First-principles data

crystal, symmetry, case, method, remark, result
InGaZnO4 in the amorphous state, -, "Zn atom (bonded to 4 O; 3.14 Å from the defect) at interstitial H (charge -1; as a hydroxyl; nearest metals Zn at 2.5 Å, Ga at 2.7 Å, Zn at 2.7 Å, In at 2.8 Å and Zn at 2.8 Å)", r²SCAN, "not checked against measurements; a learned potential made the glass; metals trap two of the electrons, and in HSE06 such forms are almost never as stable as charge +1; includes a lasting rearrangement of the glass; without the cell's charged background, about 0.2 eV higher per unit of positive charge; with the core hole its sign may differ", Zn 1s XPS binding energy shift (initial-state approximation) referenced to the mean of all Zn sites in the defect-free film 0.13 eV; defect-induced initial-state shift in the Zn 1s binding energy of the same atom 0.10 eV
alpha-quartz SiO2, P3221, "sulfur at the oxygen position paired with tin at the silicon position, charge 0, atom: Sn with 3 O at 1.92 to 1.94 Å and 1 S at 2.31 Å, part of the defect", PBEsol ΔSCF on r²SCAN geometries, "such values missed their lab check, which had only other elements", Sn 3d BE shift referenced to the tin-on-silicon defect with charge 0 -0.33 eV